Computed values

r2SCAN+rVV10 predicts that In4Sn in I4/m has a V/N of 26.0 Å3/atom.

HSE06 gives AcZn3N3 in R-3 a V/N of 14.4 Å3/atom.

r2SCAN+rVV10 gives V3RhH in P42/mmc a V/N of 11.1 Å3/atom.

r²SCAN gives Sm3Ga5HfO14 in P1 a V/N of 12.7 Å3/atom.

r²SCAN predicts that Li2BaSiSe4 in I-42m has a V/N of 25.3 Å3/atom.

HSE06+D3 predicts that Rb2(NO2)Cl in Pmc21 has a V/N of 21.4 Å3/atom.

r²SCAN gives Zr3B4C in P63/mmc a V/N of 11.0 Å3/atom.

r2SCAN+rVV10 predicts that Be3B2C4N4 in C2 has a V/N of 11.6 Å3/atom.